DFT results

Within WC, rocksalt cadmium oxide (remark: doubtful: the average over energy may be far from the value at the Fermi level itself, and can even change the other way) is found to have an electronic density of states near the Fermi level (within about 0.4 eV) of 0.292 states/eV per atom.

Within r2SCAN+SOC, Ga_Hf (q = 0) (site 2 of 2) in Hf₄CuGaC₂ (P6̄m2) (32 atoms per supercell) is found to have an electronic density of states near the Fermi level (within about 0.4 eV) of 0.412 states/eV per atom.

Within r²SCAN, Cs₂NaVCl₆ (Fm3̄m) is found to have an electronic density of states near the Fermi level (within about 0.4 eV) of 0.413 states/eV per atom, a spin polarization ratio near the Fermi energy of 100 % and a max. atomic spin moment ms of 1.872 μ_B.

Within GGA-PBEsol, v_Pd (q = 0) in HfPtPd₂ (Cmcm) (32 atoms per supercell) is found to have an electronic density of states near the Fermi level (within about 0.4 eV) of 0.294 states/eV per atom.

Within HISS, Al_Zn (q = 0) in Ca₅Zn₂Al (Fmmm) (32 atoms per supercell) is found to have an electronic density of states near the Fermi level (within about 0.4 eV) of 0.575 states/eV per atom.

Within optB88-vdW, Zn_In (site 2 of 5) in Sr₂MgIn₇ (P4̄m2) (1 of 28 replaced) is found to have an electronic density of states near the Fermi level (within about 0.4 eV) of 0.297 states/eV per atom.

V_Ag (q = 0) (13-fold site) in Mg₅Ag₅Zn₂ (C2/m) (36 atoms per supercell) was studied in SG4, where its electronic density of states near the Fermi level (within about 0.4 eV) equals 0.307 states/eV per atom.

V_Ga (q = 0) in Zr₃GaO (Cmcm) (30 atoms per supercell) was studied in r²SCAN, where its electronic density of states near the Fermi level (within about 0.4 eV) equals 0.585 states/eV per atom.

RhPb₂ (I4/mcm) was studied in GGA-PBEsol, where its electronic density of states near the Fermi level (within about 0.4 eV) equals 0.562 states/eV per atom.

Within r2SCAN+rVV10, MnFe₂PtNi₁₂ (I4/mmm) is found to have an electronic density of states near the Fermi level (within about 0.4 eV) of 0.721 states/eV per atom, a spin polarization ratio near the Fermi energy of -57.77 % and a max. atomic spin moment ms of 3.779 μ_B.

S substituting for O (3-fold site) in PdAgO3 (Cmmm) (1 in 18) was studied in LDA, where its electronic density of states near the Fermi level (within about 0.4 eV) equals 0.412 states/eV per atom.

LaPd₂Al₃ (P6/mmm) was studied in rMS-RPBEl, where its electronic density of states near the Fermi level (within about 0.4 eV) equals 0.484 states/eV per atom.

Within optPBE-vdW, PdNi₅Se₈ (I4̄m2) is found to have an electronic density of states near the Fermi level (within about 0.4 eV) of 0.612 states/eV per atom.

SnPtSe₄ (P3̄m1) was studied in r2SCAN+rVV10, where its electronic density of states near the Fermi level (within about 0.4 eV) equals 0.111 states/eV per atom.

Na_Zr (site 1 of 2) in Hf₂Zr₂NbN₅ (C2) (1 of 6 replaced) was studied in HISS, where its electronic density of states near the Fermi level (within about 0.4 eV) equals 0.194 states/eV per atom.

Within GGA-PBEsol, TaWCo₉Cu (R3m) is found to have an electronic density of states near the Fermi level (within about 0.4 eV) of 1.076 states/eV per atom, a spin polarization ratio near the Fermi energy of -44.24 % and a max. atomic spin moment ms of 1.290 μ_B.